Compound	Method	Magnetic moment [μB/atom]
A15 Mo3Ir	GGA-PBEsol	0.0